DFT results

Within LC-ωPBE-D3(BJ)/SMD//B3LYP-D4, the aqueous cleavage of the Si-N bond of Si(NH2)3-NH2 (a cluster model of silicon nitride) by water (helped by H2SO4) (3 further explicit waters, etchant at 1 mol/L, its parts already together, associative path) (remark: this method missed its lab check) is found to have a ΔG_TS4 relative to the sum of the isolated reactants (Si-N scission, T = 25 °C) of -81.1 kJ/mol and a ΔGPC relative to isolated reactants (T = 25 °C) of -186.8 kJ/mol.